| Compound | Case | Method | Height of the N atom above its initial position at 56.39 fs [angstrom] | Height of the N atom above its initial position at 71.01 fs [angstrom] |
|---|---|---|---|---|
| GaN(0001) carrying 3 F per 4 outermost Ga | recoil ejection of N from the surface, kick along the outward normal to the N atom, which has 4 N-Ga bonds to the surface and lies 2.34 Å below the highest atom, 1.05 nm² cell at 0 K, one trajectory after a recoil of 11.44 eV | r2SCAN molecular dynamics | 3.57 | 4.03 |